Computed values

Crystal, Symmetry, Functional, Remark, Formation enthalpy [eV/atom]
monoclinic MgPt₂Si₂, "C2/m, monoclinic", r2SCAN-L, doubtful: it includes the strain energy of another functional's geometry, -0.61
monoclinic FKO₄SZn, "C2/c, monoclinic", r²SCAN, -, -1.96